DFT results

| crystal | symmetry | case | method | remark | surface energy γ [J m-2] |
|---|---|---|---|---|---|
| CdInPSe | R3m | (01-15) surface | r2SCAN | may be polar | 0.7 |
| Sr3Pt2 (10-10) surface | #148 | - | r²SCAN+rVV10 | - | 0.8 |